First-principles data

According to harmonic transition-state theory on optB88-vdW//rev-vdW-DF2, the reaction Al(CH3)3Cl* → Al(CH3)2Cl* + CH3* on Al/Rh-terminated RhAl(110) (remark: the same calculation in rev-vdW-DF2 missed its lab check on barriers) has a log10 of the backward rate constant in s⁻¹ (300 °C, per site at unit coverages) of 6.2.
At the HSE06 hybrid DFT level, the N_O defect in amorphous InGaZnO₄ (parent site O, CN = 4: Ga 1.83 Å, In 2.11 Å, In 2.18 Å, In 2.27 Å, Fermi level: CBM, references: ½N₂, ½O₂) (remark: a learned potential made the glass; not checked against measurements, and a related check on crystals missed; a single hole may be bound too weakly; one site in one model) shows a formation energy (charge 0) of 5.09 eV.
According to PBEsol ΔSCF on r2SCAN+rVV10 geometries, a Ga atom (in C2H5Ga; bonded to C, and to 3 Ru of the surface) of reacted GaEt3 (split into C2H5Ga (on Ru) and 2 × C2H5 (on Ru)) on bare Ru(0001) (coverage 0.99 per nm²) (remark: its lab check passed, but had no case like this; its calibration, in a metal, may not carry over; other products may be lower) has a core-level Ga 2p3/2 binding energy (from the Fermi level, calibrated to one measured line) of 1115.95 eV.
At the r2SCAN+rVV10 level, Ga-substituted wurtzite Al₀.₈₃Sc₀.₁₇N (16.7% cation-site substitution) (fully relaxed Al₃₂Sc₈Ga₈N₄₈ supercell, one special quasi-random structure) shows a mean Born effective charge of Al (perpendicular to c) of 2.59 e, a mean Born effective charge of Al (along c) of 2.71 e, a mean Born effective charge of Ga (perpendicular to c) of 2.60 e, a mean Born effective charge of Ga (along c) of 2.76 e, a mean Born effective charge of Sc (perpendicular to c) of 3.00 e and a mean Born effective charge of Sc (along c) of 3.26 e.
At the r2SCAN+rVV10 level, Mo(110) with 25% of its top-layer atoms replaced by Sn (remark: the added element's arrangement is assumed) shows a work function of 4.55 eV.
At the r2SCAN with semicore states level, an O atom (bonded to 1 In and 3 Ga at 1.91 to 2.33 Å) in a-InGaO (In:Ga = 1:5) (melt-quench model no. 1, without defects) (remark: such values missed their lab check; a learned potential made the glass) shows a quadrupole coupling C_Q of ¹⁷O of -2.00 MHz.
According to HSE06 hybrid DFT, a complex of a fluorine dopant on an oxygen site and a missing nitrogen atom in sinoite (disilicon dinitride oxide) (charge +1, spin 1/2, about C1 symmetry, nucleus: F with 1 Si at 1.66 Å, part of the defect, 3.23 Å from the atom with the most spin) (remark: this charge is never the stable one; in a test radical the isotropic part was over 25% off the all-electron value) has a principal ¹⁹F hyperfine value (smallest in size) of 103 MHz, a principal ¹⁹F hyperfine value (middle in size) of 103 MHz, a principal ¹⁹F hyperfine value (largest in size) of 153 MHz and a core-polarization part of the isotropic ¹⁹F hyperfine coupling of -7.74 MHz.
At the scalar-relativistic CCSD(T) level, an isolated neutral Ti–Pt atom pair (energies in the center-of-mass system, collision at zero impact parameter, lowest state found) (remark: not checked against measurements) shows a distance of closest approach (at 300 eV) of 0.854 Å, a distance of closest approach (at 1000 eV) of 0.636 Å and a distance of closest approach (at 3000 eV) of 0.4544 Å.
At the r2SCAN meta-GGA level, an O atom (bonded to 4 In; 3.87 Å from the defect) at an O vacancy (charge 0; the missing O was bonded to 3 In; nearest metals In at 1.8 Å, In at 1.9 Å, In at 2.7 Å, Zn at 3.0 Å and Zn at 3.3 Å) in amorphous In-Zn oxide (In:Zn = 1:1) (remark: not checked against measurements; a learned potential made the glass; with the core hole its sign may differ) shows an initial-state O 1s binding-energy shift (relative to its element's mean in the defect-free film) of 0.07 eV and an initial-state O 1s binding-energy shift (relative to the same atom without the defect) of -0.10 eV.
According to r2SCAN+rVV10, the reaction SnCl2(g) + H* → SnHCl2* (insertion in a surface bond) at a surface Si atom on H-covered Si(001)-2×1 (2.36 nm² cell) (remark: its k-points omit Γ, so the gap may be too wide) has a highest occupied level of the slab (before the step, relative to vacuum) of -5.38 eV and a lowest unoccupied level of the slab (before the step, relative to vacuum) of -3.40 eV.
According to LAK ΔSCF on r2SCAN geometries, an In atom (with a share of the trapped electrons; neighbours O at 2.10, 2.19, 2.32, 2.34 and 2.47 Å; nearest metal In at 2.84 Å; 2.22 Å from the defect) at an O vacancy (charge 0; the missing O was bonded to 4 In; nearest metals In at 2.1 Å, In at 2.2 Å, In at 2.6 Å, In at 2.7 Å and Zn at 3.3 Å) in a-InZnO (In:Zn = 5:1) (remark: not checked against measurements; a learned potential made the glass; the structure isn't a minimum in HSE06) has a core-level In 3d binding-energy shift (relative to its element's mean in the defect-free film) of -0.23 eV.
According to HSE06 (partly with r2SCAN force constants) + T-matrix and Boltzmann transport, O on C's site in C (Fd-3m) (charge -1, 1 unpaired electron, no free-carrier scattering, 1e20 defects/cm³) (remark: the same calculation in r2SCAN missed its lab check on dopants that give free carriers; leaves out scattering by the defect's spin or reorientation; rough, as its spin state depends on the k-points) has a lattice thermal conductivity at 200 K of 1570 W/(m K), a lattice thermal conductivity at 400 K of 594 W/(m K) and a lattice thermal conductivity at 600 K of 482 W/(m K).
At the PBEsol on HSE06 geometries level, a boron dopant on a silicon site in beta-silicon carbide (3C polytype, charge 0, spin 1/2, about C3v symmetry, nucleus: Si with 4 C at 1.88 to 1.91 Å, 4.9 Å from the atom with the most spin, mean of 3 alike) shows a net spin on the atom (in its Voronoi cell) of 0.010 electrons.
According to HSE06 on r2SCAN geometries, an O atom (bonded to 4 In; 3.57 Å from the defect) at an O vacancy holding one H (charge +1; as H on metal; the missing O was bonded to 3 In; nearest metals In at 2.1 Å, In at 2.3 Å, In at 2.4 Å, In at 2.9 Å and Zn at 3.2 Å) in amorphous mixed oxide of indium, gallium and zinc in the atomic proportions 10:1:1 (remark: such values missed their lab check; a learned potential made the glass) has a quadrupole coupling C_Q of ¹⁷O of 1.51 MHz.
According to rev-vdW-DF2, the reaction Pt(acac)* → Pt(CH3C(O)CHC(CH2)O)* + H* on Si-terminated PtSi(011) (axes b < a < c) (acac: acetylacetonate) (remark: this method missed its lab check; the barrier may be too low, as DFT didn't follow the whole path) has an activation barrier from the adsorbed reactant of 1.06 eV.
According to ωB97M-V//r2SCAN+rVV10, the reaction N-H* + Si3H8 → N-SiH(SiH3)2* + H2 on amorphous Si₃N₄ with surface densities of 4.3 NH₂ and 4.3 NH per nm² (1.16 nm² of surface per supercell) (remark: r2SCAN+rVV10 missed its lab check on barriers; a higher saddle may lie on the way; a lower path may exist; its edge-sharing tetrahedra may be unusually reactive; one patch of a glass that a learned potential made; the slab has a lower form) has an activation barrier (from the adsorbed state) of 1.68 eV and a transition-state energy (relative to the separated reactants) of 0.97 eV.